Computed values

| Formula | Case | Theory | Bader charge of the Nb atom (defect charge +2) [e] | Bader charge of the Nb atom (defect charge +1) [e] | Bader charge of the Nb atom (defect charge 0) [e] |
|---|---|---|---|---|---|
| gallium phosphide (GaP) | Nb_{Ga} defect | DFT-r2SCAN | 1.60 | 1.49 | 1.33 |